Computed values

compound; symmetry; functional; result; experiment
cubic TiCoBi; F-43m, #216; r2SCAN; bulk modulus 136 GPa; -
(10-11) 19H-SiC surface; P3m1, #156; r2SCAN; surface energy 3.40 J/m2; SiC (phase not stated): mean surface energy = 2.8 J/m² (ceramic)
hexagonal Ni5Ge2; P63cm, #185; r2SCAN; bulk modulus 197 GPa; -
Rb2B2Se7; C2/c; r2SCAN; "shear modulus 7 GPa; Young's modulus 19 GPa"; -
rhombohedral Mg3Al2Se6; R3, #146; r2SCAN; theoretical band gap 2.75 eV; -
orthorhombic SbAsSe3; Pnma, #62; an optimally tuned hybrid (PBE-based); "tuned share of exact exchange at short range 18.9 %; spread of the Wannier function that it's tuned on 4.26 Å²"; -
tetragonal NiZnAl4; I4/mcm, #140; r2SCAN; magnetic moment 0.00 μB/atom; -
monoclinic Li2Cd2O3; C2/m, #12; AFQMC on cohesion (with the RPA's size correction); "cohesive energy by AFQMC 3.49 eV per atom; share of the cohesive energy that comes from correlation 45 %"; -
κ-phase Zr9Re4O3; -; r2SCAN; formation energy -1.30 eV/atom; -
trigonal Sr2Bi2Se5; P-3m1, #164; r²SCAN+rVV10; volume 29.7 Å³/atom; -
Mn6Fe7; C2/m; r2SCAN; "shear modulus 56 GPa; Young's modulus 143 GPa"; -
orthorhombic TiV2O4; Imma, #74; r²SCAN+U; theoretical band gap 1.07 eV; -
orthorhombic CsAsCl4; Pbcm, #57; r2SCAN; volume 34.0 Å³/atom; -
(100) zircon-type ScPO4 surface; I41/amd, #141; r2SCAN; ionization potential 7.93 eV; -
rhombohedral Ag2ZrTeO6; R-3, #148; diffusion Monte Carlo on cohesion (with LDA's fixed nodes); cohesive energy by diffusion Monte Carlo 4.46 eV per atom; -
monoclinic Sb2O5; C2/c, #15; diffusion Monte Carlo on cohesion (with LDA's fixed nodes); cohesive energy by diffusion Monte Carlo 4.26 eV per atom; cohesive energy = 4.2 eV per atom